Calculations on GaMn3N in P4/mmm, no. 123 with PBEsol+DMFT (remark: not the ground state) yield a largest paramagnetic-state d-shell local moment at long times of 1.344 μB, a largest instantaneous d-shell magnetic moment of 2.355 μB and a QP mass enhancement of 3.268.